First-principles data

Task: estimate the HSE result for hexagonal ZrTiSi (P-62m, #189).
Answer: calculated energy band gap 0.00 eV